Formula; Space group; Method; Result
MgZrZn; P4/nmm; GGA-PBEsol; volume 19.1 Å³ per atom
Pt8Ga; I4/mmm; r²SCAN; formation energy -0.20 eV per atom